compound & symmetry & functional & volume per atom [Å3/atom] \\
\hline
POF & P1, #1 & HSE06+D3(BJ) & 16.1 \\